Calculated properties

CoRuZrSi2 (F222) | r²SCAN | density of states within about 0.4 eV of the Fermi level 0.457 states/eV per atom
AlGa5N5As (P3m1), at 6 GPa | r²SCAN (remark: doubtful: the k-mesh, or the interpolation on it, may be too coarse) | density of states within about 0.4 eV of the Fermi level 0.086 states/eV per atom
W3Si5C8 (P3m1) | optB88-vdW | density of states within about 0.4 eV of the Fermi level 0.366 states/eV per atom
intermetallic MoRh (Pmma) | GGA-PBEsol | density of states within about 0.4 eV of the Fermi level 0.685 states/eV per atom
intermetallic ZrTl2 (I41/amd) | GGA-PBEsol | density of states within about 0.4 eV of the Fermi level 0.445 states/eV per atom
strontium iron rhodium arsenide SrFeRhAs2 (F222), F222 order | HSE | density of states within about 0.4 eV of the Fermi level 0.293 states/eV per atom
iron ruthenium oxide FeRuO4 (I41md), on the lattice of FeSbO4 | GGA-PBEsol (remark: doubtful) | density of states within about 0.4 eV of the Fermi level 0.660 states/eV per atom | largest spin moment on one atom 3.165 μB
Ba6Zn2GaIn3 (Immm) | HSE | density of states within about 0.4 eV of the Fermi level 0.649 states/eV per atom
tin copper sulfide Sn2Cu5S7 (C2), +2.4% biaxial strain in the (100) plane, other dimensions held | WC | density of states within about 0.4 eV of the Fermi level 0.388 states/eV per atom | energy relative to the unstrained cell 11.48 meV/atom | mean in-plane stress, positive in tension 3.714 GPa
lithium copper fluoride LiCu2F4 (Fd-3m), on the lattice of LiAg2F4 | GGA-PBEsol | density of states within about 0.4 eV of the Fermi level 0.801 states/eV per atom | spin polarisation near the Fermi level -84.11 % | largest spin moment on one atom 0.425 μB
C4N5S3 (P-1), -1% biaxial strain in the (100) plane | r²SCAN | density of states within about 0.4 eV of the Fermi level 0.185 states/eV per atom
NbMo3Se7Te (P3m1), -2% biaxial strain in the (0001) plane | DFT-LDA | density of states within about 0.4 eV of the Fermi level 0.302 states/eV per atom
AuIn2 (Pnma), +0.8% biaxial strain in the (100) plane | r²SCAN | density of states within about 0.4 eV of the Fermi level 0.383 states/eV per atom | energy relative to the unstrained cell 0.962 meV/atom | mean in-plane stress, positive in tension 0.738 GPa
lanthanum iridium silicide LaIrSi (P213) | HSE | density of states within about 0.4 eV of the Fermi level 0.265 states/eV per atom
titanium molybdenum tantalum telluride TiMo2TaTe8 (P-6m2) | r²SCAN+rVV10 | density of states within about 0.4 eV of the Fermi level 0.359 states/eV per atom
HfZrCo2B6 (C2/m) | GGA-PBEsol | density of states within about 0.4 eV of the Fermi level 0.259 states/eV per atom
uranium ruthenium boride URuB4 (Cmmm), +3% uniaxial strain along [001], other dimensions held | rev-vdW-DF2 | density of states within about 0.4 eV of the Fermi level 1.036 states/eV per atom
NTe (Cmcm), started as Cmcm | r²SCAN+rVV10 | density of states within about 0.4 eV of the Fermi level 0.213 states/eV per atom | shear modulus (Hill average) 21.31 GPa | Young's modulus (Hill average) 54.41 GPa | Poisson's ratio (Hill average) 0.276
Y6As2Sb3Bi (C2/m), -0.5% biaxial strain in the (001) plane | GGA-PBEsol | density of states within about 0.4 eV of the Fermi level 0.167 states/eV per atom | energy relative to the unstrained cell 0.554 meV/atom | mean in-plane stress, positive in tension -0.610 GPa
barium ruthenium sulfide Ba3RuS6 (R-3c) | GGA-PBEsol | density of states within about 0.4 eV of the Fermi level 0.750 states/eV per atom
VTi2Si3C6 (P3m1), -2% uniaxial strain along [11-20] | r²SCAN | density of states within about 0.4 eV of the Fermi level 0.271 states/eV per atom | energy relative to the unstrained cell 4.866 meV/atom | uniaxial stress, positive in tension -6.783 GPa
SnZr3Se6Te2 (P3m1), at 4.5 GPa | rev-vdW-DF2 | density of states within about 0.4 eV of the Fermi level 0.312 states/eV per atom
TaNbV2GeSi (Pm) | r²SCAN | density of states within about 0.4 eV of the Fermi level 0.523 states/eV per atom
LaMnCuP2 (F222) | SOGGA | density of states within about 0.4 eV of the Fermi level 0.697 states/eV per atom | spin polarisation near the Fermi level -4.24 % | largest spin moment on one atom 1.628 μB
ordered YAs0.5Sb0.5 (P63/mmc) | r²SCAN | density of states within about 0.4 eV of the Fermi level 0.158 states/eV per atom
intermetallic Ag12Al5Zn (P-62m) | r²SCAN | density of states within about 0.4 eV of the Fermi level 0.200 states/eV per atom
rutile VO2 (P42/mnm), spins up-up-down-down | r²SCAN | density of states within about 0.4 eV of the Fermi level 0.605 states/eV per atom | largest spin moment on one atom 0.964 μB | energy relative to the parallel start 92.11 meV per V atom
NbPdSi (Pnma), +2% uniaxial strain along [100] | r²SCAN | density of states within about 0.4 eV of the Fermi level 0.518 states/eV per atom | energy relative to the unstrained cell 3.486 meV/atom | uniaxial stress, positive in tension 3.688 GPa
intermetallic CrPt (P4/mmm) | GGA-PBEsol | density of states within about 0.4 eV of the Fermi level 0.949 states/eV per atom | largest spin moment on one atom 1.777 μB; vs observed: CrPt (CuAuI type, P4/mmm): ordered moment = 2.24 μB (for Cr, 300 K, atomically ordered)
niobium vanadium titanium oxide NbVTi2O8 (C222) | r²SCAN | density of states within about 0.4 eV of the Fermi level 0.285 states/eV per atom | spin polarisation near the Fermi level 91.47 % | largest spin moment on one atom 1.742 μB
Pu (P63/m) | OFR2 (remark: doubtful) | density of states within about 0.4 eV of the Fermi level 2.293 states/eV per atom | spin polarisation near the Fermi level 35.07 % | largest spin moment on one atom 3.460 μB
intermetallic CdNi2 (Pnma) | r²SCAN | density of states within about 0.4 eV of the Fermi level 0.947 states/eV per atom | spin polarisation near the Fermi level -38.39 % | shear modulus (Hill average) 54.49 GPa | Young's modulus (Hill average) 145.5 GPa | largest spin moment on one atom 0.279 μB | Poisson's ratio (Hill average) 0.335